Calculated properties

* OH-terminated α-cristobalite SiO2(101) with 4.9 OH nm⁻² as single silanols, reaction O-H* + Ge2H6 → O-GeH3* + GeH4 (first ligand exchange; GeH3 = germyl), A_cell = 1.63 nm²: r2SCAN+rVV10 vacuum-referenced highest occupied level of the reacted slab once any volatile product has desorbed -7.75 eV, position of the reacted slab's lowest empty electronic state relative to E_vac after release of any product gas -1.33 eV, Δμ⊥ per cell after the step vs. the surface before it (positive outward, any gas product removed) 0.30 e Å